Computed values

Compound & Symmetry & System & Method & Remark & Result \\
\hline
NbWAl6 & P4/mmm & at 8 GPa & rev-vdW-DF2 & - & N(E) within ~0.2 eV of E_F 0.418 states/eV per atom \\
ScHf2NbO8 (scandium hafnium niobium oxide) & Cmm2 & - & GGA-PBE & doubtful & effective mass of electrons 1.04 m_e \\